DFT results

Cd3Te2S [Cc] (partner: Ag(001)) was studied in r2SCAN+rVV10, where its r2SCAN+rVV10 work of adhesion W$_{ad}$ with Ag(001) equals 0.89 J m⁻² and its r2SCAN+rVV10 wetting ratio with Ag(001) equals 0.35.
AlK$_3$O$_3$ [C2/m] was studied in r2SCAN+rVV10, where its r2SCAN+rVV10 work of adhesion W$_{ad}$ with Ag(001) equals 0.53 J m⁻², its interface energy with Ag(001) (r2SCAN+rVV10) equals 1.23 J m⁻² and its r2SCAN+rVV10 wetting ratio with Ag(001) equals 0.21.
Within r2SCAN+rVV10, CuScSrTe$_3$ [Cmcm] is found to have a r2SCAN+rVV10 work of adhesion W$_{ad}$ with Ag(001) of 0.78 J m⁻², an interface energy with Ag(001) (r2SCAN+rVV10) of 1.00 J m⁻² and a r2SCAN+rVV10 wetting ratio with Ag(001) of 0.31.
Within r2SCAN+rVV10, CuScS2 [P3m1] is found to have a r2SCAN+rVV10 work of adhesion W$_{ad}$ with Ag(001) of 0.95 J m⁻² and a r2SCAN+rVV10 wetting ratio with Ag(001) of 0.37.